Simulation summary

a-HfO2 with an OH site density of 6.7 sites/nm², reaction O-H* + Hf(MeCp)2Me2 → O-Hf(MeCp)Me2* + MeCpH (Hf(MeCp)2Me2 = dimethylbis(methylcyclopentadienyl)hafnium) at a full inhibitor layer of butanethiol (bound by BuSH + OH* → C4H9S* + H2O; 3.3 per nm²), less one molecule per cell,, 1.19 nm² supercell
functional: r2SCAN+rVV10
remark: an unconfirmed saddle; one patch of a glass that a learned potential made
atoms-in-molecules (AIM) charge of the reacting O atom at the transition state: -1.28 e
atoms-in-molecules (AIM) charge of the reacting H atom at the transition state: 0.41 e
atoms-in-molecules (AIM) charge of the reacting Hf atom at the transition state: 2.32 e
atoms-in-molecules (AIM) charge of the reacting C atom at the transition state: -0.19 e

beta-silicon nitride, N-site vacancy neighboring Hf substituting for Si, defect charge +1, at the N position coordinated by 3 silicon atoms at 1.73 Å
functional: r2SCAN
remark: such values missed their lab check
N 1s initial-state CLS (binding-energy scale, perfect-crystal reference) of one atom at a distance of 2.3 Å from the defect centre: 0.24 eV
initial-state contribution to the N 1s XPS binding-energy shift from the pristine crystal, averaged over 2 atoms 2.4 Å from the defect centre: 0.04 eV
N 1s initial-state CLS (binding-energy scale, perfect-crystal reference) of one atom at a distance of 2.5 Å from the defect centre: 1.49 eV
initial-state contribution to the N 1s XPS binding-energy shift from the pristine crystal, averaged over 2 atoms 2.9 Å from the defect centre: 0.98 eV
initial-state contribution to the N 1s XPS binding-energy shift from the pristine crystal, averaged over 2 atoms 3.1 Å from the defect centre: 0.77 eV
initial-state contribution to the N 1s XPS binding-energy shift from the pristine crystal, averaged over 2 atoms 3.4 Å from the defect centre: 0.78 eV

an N dangling bond (backed by three Ga) near the interface of Al2O3 on GaN(0001), 1.1 Å into the GaN from interface 2, the N face, (000-1), of GaN against Al2O3, total charge 0, reaction: among the atoms of N• + H2, a step that breaks N-H and forms N-H
functional: HSE06 + transition-state theory with a kT/h prefactor
remark: one path at one site in one model; a more direct path may be much lower; the dangling bond's spin starts on another atom; not checked against measurements
log10 of the forward rate constant (s⁻¹) from the ZPE-corrected barrier at 125 °C: 5.3
log10 of the forward rate constant (s⁻¹) from the ZPE-corrected barrier at 400 °C: 8.7
base-10 logarithm of the reverse rate constant (s⁻¹) including zero-point energy at 125 °C: 5.3
base-10 logarithm of the reverse rate constant (s⁻¹) including zero-point energy at 400 °C: 8.7

InGaZnO4 (amorphous, low density, 4.75 g/cm³), O atom (bonded to 1 In, 2 Ga and 1 Zn; to 2 Ga and 1 Zn without the defect; 3.72 Å from the defect) at an O vacancy (charge +2; the missing O was bonded to 2 In, 1 Ga and 1 Zn; nearest metals Ga at 2.1 Å, In at 2.2 Å, In at 2.7 Å, Zn at 2.9 Å and Ga at 3.1 Å)
functional: LAK on r2SCAN geometries
remark: such values missed their lab check; a learned potential made the glass; includes a lasting rearrangement of the glass
nuclear quadrupole coupling constant C_Q of ¹⁷O: -3.36 MHz